Crystal, Space group, Functional, Result
Ga2Hf3Sb, "Pbcm, #57", r2SCAN meta-GGA, Hf 5d orbital occupancy per atom 3.2; DOS-weighted average of E − E_F over occupied Hf 5d states -2.51 eV; Ga 4s orbital occupancy per atom 1.0; DOS-weighted average of E − E_F over occupied Ga 4s states -7.14 eV; Ga 4p orbital occupancy per atom 2.3; DOS-weighted average of E − E_F over occupied Ga 4p states -3.45 eV
InMgNSc2, "P4/mmm, #123", r2SCAN meta-GGA, atomic volume 17.2 Å^3/atom
C14H9Fe2O7PS2, P-1, r²SCAN+rVV10, Fe 3d orbital occupancy per atom 6.9; centre of gravity of the occupied Fe 3d states with respect to the top of the valence band -1.64 eV; H 1s orbital occupancy per atom 0.7; centre of gravity of the occupied H 1s states with respect to the top of the valence band -5.60 eV; C 2p orbital occupancy per atom 2.6; centre of gravity of the occupied C 2p states with respect to the top of the valence band -4.95 eV
B4RhY, "I4/mmm, #139", r2SCAN meta-GGA, 400–700 nm absorption cross section per volume of a sphere in water in the small-particle limit 15 μm²/μm³; 700–1350 nm absorption cross section per volume of a sphere in water in the small-particle limit 5.1 μm²/μm³